Simulation summary

When Ba₂NbO₃N [Immm] is calculated with DFT (r2SCAN), the N 2p orbital occupancy per atom is 4.3 and the occupied N 2p band centre relative to the VBM is -1.73 eV.

We ran DFT (r2SCAN) on TiCo₂Pd [P4/mmm] and found that its real part of the dielectric function at 633 nm is 16 and its imaginary dielectric function ε2(633 nm) is 41.